First-principles data

With r²SCAN+D3(BJ), we obtain for ZrS<sub>2</sub>I<sub>2</sub> in No. 2 (+1.5% biaxial strain in the (001) plane, other dimensions held) a calculated direct band gap of 1.542 eV.

With HSE, we obtain for cobalt trichloride in No. 148 a calculated direct band gap of 3.173 eV and a median optical excitation energy of 6.148 eV.

With LDA, we obtain for K<sub>3</sub>CuS<sub>2</sub> in No. 141 a calculated direct band gap of 2.004 eV.

Calculations on LiNbO3-type magnesium metatitanate in No. 161 (+2% biaxial strain in the (0001) plane) with HSE yield a calculated direct band gap of 5.300 eV, a hole conductivity effective mass (directional harmonic mean) of 2.248 m0, a strain energy of 9.948 meV per atom and a ⟨σ<sub>∥</sub>⟩ (tension positive) of 7.682 GPa. In the lab, unstrained MgTiO3 (R-3) shows a band gap of 3.7 eV (298 K).

Calculations on Ba<sub>2</sub>TlNbO<sub>6</sub> in No. 12 with HSE yield a calculated direct band gap of 3.870 eV and an E − E(I4/m) of 0.030 meV per atom.

With HSE, we obtain for Na<sub>2</sub>MgI<sub>4</sub> in No. 65 a calculated direct band gap of 4.426 eV.

With HSE, we obtain for BeHgZn₂Te₄ in R3m a calculated direct band gap of 1.489 eV and a hole conductivity effective mass (directional harmonic mean) of 0.271 m0.

With LAK, we obtain for AgCNTe in No. 58 a calculated direct band gap of 1.987 eV.